| Compound | Space group | Case | Method | Result |
|---|---|---|---|---|
| InGa₃AsBi₃ | Amm2 | +1% biaxial strain in the (001) plane | MACE-MPA-0+D3(BJ) (machine-learned potential) | strain energy Es 0.866 meV atom⁻¹; mean in-plane stress σ∥ (positive = tensile) 0.448 GPa |
| CdSbO₂F | P2₁/m | +1% biaxial strain in the (100) plane, other dimensions held | r2SCAN+D3(BJ) | strain energy Es 1.867 meV atom⁻¹; mean in-plane stress σ∥ (positive = tensile) 1.911 GPa |
| InAl2P3 | I-4m2 | -1% biaxial strain in the (001) plane | PBEsol | strain energy Es 1.572 meV atom⁻¹; mean in-plane stress σ∥ (positive = tensile) -1.155 GPa |
| rutile-type RuO₂ | - | +3.6% shear strain between [110] and [001] | MACE-MPA-0 (machine-learned potential) | strain energy Es 3.661 meV atom⁻¹; σ_shear 2.971 GPa |
| Mn₂CoAl | F-43m | +1% uniaxial strain along [001] | MACE-MPA-0 (machine-learned potential) | strain energy Es 0.373 meV atom⁻¹; σ (uniaxial, tension positive) 0.998 GPa |
| ordered Cd₀.₇₅Hg₀.₂₅S₀.₅Te₀.₅ | P3m1 | +2% uniaxial strain along [0001], other dimensions held | Stillinger-Weber (force field) | strain energy Es 3.277 meV atom⁻¹; σ (uniaxial, tension positive) 1.795 GPa |
| Pd₉AlIn₂ | Immm | +2.4% biaxial strain in the (001) plane, other dimensions held | PET-MAD-S 1.6 (machine-learned potential) | strain energy Es 16.33 meV atom⁻¹; mean in-plane stress σ∥ (positive = tensile) 6.629 GPa |
| ZnIn₂Se₄ | P-42m | -1% biaxial strain in the (001) plane | r2SCAN | strain energy Es 0.940 meV atom⁻¹; mean in-plane stress σ∥ (positive = tensile) -0.555 GPa |
| ordered W₀.₂₅Mo₀.₇₅Se₂ | P-6m2 | +0.75% uniaxial strain along [11-20] | r2SCAN+rVV10 | strain energy Es 0.627 meV atom⁻¹; σ (uniaxial, tension positive) 1.288 GPa |
| Zn₂HfO₄ | C2/m | +1% biaxial strain in the (010) plane, other dimensions held | MACE-MPA-0+D3(BJ) (machine-learned potential) | strain energy Es 2.210 meV atom⁻¹; mean in-plane stress σ∥ (positive = tensile) 2.760 GPa |
| PtNi5 | P-6m2 | -1.5% biaxial strain in the (0001) plane | PET-OMat-S (machine-learned potential) | strain energy Es 6.946 meV atom⁻¹; mean in-plane stress σ∥ (positive = tensile) -6.495 GPa |
| LiH | R3m | -4.5% biaxial strain in the (0001) plane, other dimensions held | r2SCAN | strain energy Es 12.81 meV atom⁻¹; mean in-plane stress σ∥ (positive = tensile) -6.082 GPa |
| CsRb₂Ir₃S₆ | Cm | +2% biaxial strain in the (001) plane, other dimensions held | MS-B86bl | strain energy Es 10.69 meV atom⁻¹; mean in-plane stress σ∥ (positive = tensile) 3.843 GPa |
| Al₄NPAs₂ | P-42m | -2% biaxial strain in the (001) plane | MS2 | strain energy Es 7.410 meV atom⁻¹; mean in-plane stress σ∥ (positive = tensile) -3.287 GPa |
| anhydrite (CaSO4) | Cmcm | -1.6% uniaxial strain along [100] | PET-OMat-S (machine-learned potential) | strain energy Es 1.151 meV atom⁻¹; σ (uniaxial, tension positive) -1.789 GPa |
| kesterite Cu₂ZnSnSe₄ | - | +2% biaxial strain in the (001) plane, other dimensions held | PBEsol | strain energy Es 7.696 meV atom⁻¹; mean in-plane stress σ∥ (positive = tensile) 2.604 GPa |
| coesite (SiO₂) | C2/c | -0.5% biaxial strain in the (010) plane | r2SCAN | strain energy Es 0.452 meV atom⁻¹; mean in-plane stress σ∥ (positive = tensile) -1.281 GPa |
| Sn5SSe3Te | R3m | -1.5% uniaxial strain along [0001] | HSE06 | strain energy Es 4.892 meV atom⁻¹; σ (uniaxial, tension positive) 0.888 GPa |
| galena (PbS) | Fm-3m | +1.5% shear strain between [110] and [001] | LDA | strain energy Es 0.197 meV atom⁻¹; σ_shear 0.223 GPa |
| ordered In₀.₅Ga₀.₅N | P-4m2 | -1% biaxial strain in the (100) plane | r2SCAN | strain energy Es 2.825 meV atom⁻¹; mean in-plane stress σ∥ (positive = tensile) -3.305 GPa |
| Nb₂Pt | I4/mcm | -1.6% biaxial strain in the (001) plane | PET-MAD-S 1.6 (machine-learned potential) | strain energy Es 9.421 meV atom⁻¹; mean in-plane stress σ∥ (positive = tensile) -5.267 GPa |
| B2 CoGa | - | +2% uniaxial strain along [001] | LDA | strain energy Es 0.766 meV atom⁻¹; σ (uniaxial, tension positive) 1.316 GPa |
| GaAl₂As₂Sb | Imm2 | +3.6% biaxial strain in the (010) plane, other dimensions held | r2SCAN | strain energy Es 30.70 meV atom⁻¹; mean in-plane stress σ∥ (positive = tensile) 5.123 GPa |
| Ca₃MgO₄ | Cmmm | -0.8% uniaxial strain along [001] | r2SCAN | strain energy Es 0.506 meV atom⁻¹; σ (uniaxial, tension positive) -1.603 GPa |